Formula & Symmetry & System & Method & Remark & Result \\
\hline
MnV3O8 & Cm & at 600 K & r2SCAN+U & - & median free path ℓ of the phonons that carry heat 12 nm; median speed of heat-carrying phonons 3.4 km s⁻¹; median heat-carrier lifetime 2.6 ps \\
Ti6CN & P-31c, No. 163 & - & r2SCAN & - & F_vib including zero-point energy at 50 K 57 meV atom⁻¹; F_vib including zero-point energy at 100 K 55 meV atom⁻¹; F_vib including zero-point energy at 200 K 45 meV atom⁻¹; F_vib including zero-point energy at 298 K 27 meV atom⁻¹; F_vib including zero-point energy at 600 K -67 meV atom⁻¹; F_vib including zero-point energy at 1000 K -248 meV atom⁻¹ \\
WAl12 & Im-3 & - & r2SCAN & - & dω/dP of the highest-frequency phonon 5.3 cm-1/GPa; −∂ln ν/∂ln V for the topmost phonon mode 1.31; minimum Grüneisen coefficient of vibrational modes with wavenumbers of at least 50 cm-1 -0.2; volumetric elastic modulus 95 GPa \\
ZrRu3C & Pm-3m, No. 221 & holes & r2SCAN + SOC & The undoped crystal's own electrons and holes change the coefficient by 10 μV/K or more up to 10²¹ per cm³ at 300 K, up to 10²¹ at 600 K and up to 10²¹ at 900 K, and the second set's often at heavier doping and lower temperature too. Those values hang on the overlap, and on giving electrons and holes the same relaxation time. r2SCAN can close a real gap. HSE06 gives these bands no gap & max. power factor/τ (T = 300 K) 0.0069 ×10¹⁰ W/(m K² s); max. power factor/τ (T = 600 K) 0.035 ×10¹⁰ W/(m K² s); max. power factor/τ (T = 900 K) 0.13 ×10¹⁰ W/(m K² s) \\
BiIn2TaO8 & Cmmm & at 600 K & r2SCAN & - & size of cubic forces relative to harmonic forces in per cent for classical thermal motion 21; 4ph percentage of the scattering rate of heat-carrying modes 19; coherences' conductivity κ_C as a percentage of total lattice thermal conductivity 11 \\
MgZn2O3 & P-3m1, No. 164 & holes & HSE06 + SOC & - & thermoelectric power (TEP) at 300 K with doping of 1e+18 per cubic centimetre 702 uV/K; thermoelectric power (TEP) at 300 K with doping of 1e+19 per cubic centimetre 504 uV/K; thermoelectric power (TEP) at 300 K with doping of 1e+20 per cubic centimetre 311 uV/K; thermoelectric power (TEP) at 300 K with doping of 1e+21 per cubic centimetre 161 uV/K \\
Na14Cd2O9 & P-3, No. 147 & - & r2SCAN & - & maximum phonon wavenumber 502 1/cm; highest zone-centre LO frequency 493 1/cm; phonon band centre 241 1/cm; first-moment Debye temperature 462 K; largest gap in the vibrational density of states (VDOS) 20 1/cm; zero-point energy correction 44.8 meV atom⁻¹ \\
pyrite-type NiSe2 & Pa-3 & - & r2SCAN & - & average self-force constant of Ni 93 N/m; average self-force constant of Se 138 N/m \\